Q: What does r²SCAN give for Sc5IrAu2 (Pbam)?
A: The CIELAB lightness L* is 75, the a* coordinate in CIELAB color space is 0.00, the CIELAB yellow-blue coordinate b* is 9 and the C* (CIELAB color) is 9.

Q: What does r2SCAN+rVV10 give for C6H4KN3O3S (P212121)?
A: The enthalpy of formation is -0.36 eV atom⁻¹.

Task: estimate the r²SCAN result for dizirconium carbide (Pnma, orthorhombic).
Answer: plasma frequency 2.98 eV, Fermi-surface rms average of v_F 2.90 ×10⁵ m/s, ρ_0 × λ 17.9 ×10⁻¹⁶ Ω m², smallest principal plasma frequency 2.61 eV, ħω_p (max) 3.52 eV and product of resistivity and electron mean free path along the most favourable axis 14.1 ×10⁻¹⁶ Ω m²

Q: What does r2SCAN + SOC give for elpasolite cesium sodium yttrium fluoride (Fm-3m, cubic)?
A: The hole-band spin splitting is 0.00 meV, the valence-band spin-splitting constant is 0.00 eV Å, the conduction-electron spin splitting is 0.00 meV and the conduction-band spin-splitting coefficient α is 0.00 eV Å.

Task: estimate the r2SCAN+U result for the potassium scandium chromium oxide K2ScCrO4 (P2/m, monoclinic).
Answer: m_h* (∥ b) 2.8 mₑ and hole mass along the a-axis 12 mₑ

Q: What does r2SCAN+U give for the potassium sodium manganese oxide K2NaMnO4 (Fddd, orthorhombic)?
A: The average electron effective mass is 17.00 mₑ.

Task: estimate the r2SCAN+rVV10 result for NaCl-type cesium hydride.
Answer: m*_DOS (electrons) 1.2 mₑ, conduction band effective density of states N_c at 300 K 3.2e+19 per cm³, CB1–CB2 separation 2.53 eV, m_h 0.77 mₑ, DOS effective mass m*_DOS (holes) 1.9 mₑ and effective density of states in the valence band at 300 K 6.5e+19 per cm³

Task: estimate the r²SCAN result for gamma′-Fe3NPd.
Answer: CIELAB lightness L* 74, a* coordinate in CIELAB color space 0.00, CIELAB yellow-blue coordinate b* -3 and C* (CIELAB color) 3

Q: What does r²SCAN give for the strontium gallium phosphide Sr3Ga2P4 (C2/c, monoclinic)?
A: The bulk modulus divided by modulus of rigidity is 1.70, the compressional wave velocity is 4.97 km/s, the transverse speed of sound is 2.85 km/s, the mean sound velocity v_m is 3.17 km/s, the Debye temperature is 323 K and the minimum lattice thermal conductivity κ_min is 0.70 W/(m K).

Task: estimate the r²SCAN result for the Zr-Cu-Zn compound Zr2CuZn (P4/mmm, tetragonal).
Answer: real relative permittivity (n² − k²) at 633 nm -1.9 and ε_2 at 633 nm 21

Q: What does r2SCAN+rVV10 give for RbLiNbCl6 (P-31c)?
A: The mean net atomic charge of Rb from Bader analysis is 0.89 e, the mean net atomic charge of Li from Bader analysis is 0.91 e, the mean net atomic charge of Nb from Bader analysis is 2.22 e and the mean net atomic charge of Cl from Bader analysis is -0.67 e.

Q: What does r2SCAN + SOC give for V2CrFe (Fm-3m)?
A: The orbital magnetic moment of vanadium with spins along the a axis is -0.023 μ_B, the orbital magnetic moment of chromium with spins along the a axis is -0.007 μ_B and the orbital magnetic moment of iron with spins along the a axis is 0.034 μ_B.